First-principles data

GGA-PBEsol gives intermetallic LaAuZn2Sn in Imm2 an atomic volume of 21.2 Å^3/atom.